{"compound": "orthorhombic ScFeB₄", "space_group": "Pbam", "system": "r2SCAN-relaxed structure, c < a < b", "method": "PBEsol + Boltzmann transport with a constant mean free path", "remark": "the same calculation in r2SCAN missed its lab check", "1/(e·abs(mean RH)) at 295 K [×10²² cm⁻³]": 1.87, "μH/λ at 295 K (mean free path λ in nm) [cm²/(V s)]": 1.57}